Computed values

YZn2Ga2 [I4/mmm, no. 139] (pressurized to 4.5 GPa) was studied in r²SCAN+SOC, where its volume per atom equals 17.1 Å3/atom.